Calculated properties

AgFe₂Ga₃ [#123], lattice parameters set to Fe₂AgAl₃ values
functional: PBEsol+SOC
density of electronic states g(E) within roughly 0.2 eV on either side of the Fermi level: 0.786 states/eV per atom
maximum spin magnetic moment on a single atom: 0.392 μB
maximum absolute m_orb over all atomic sites: 0.013 μB

Ge3SiC2 [Cm], at 5 GPa
functional: HSE
density of electronic states g(E) within roughly 0.2 eV on either side of the Fermi level: 0.032 states/eV per atom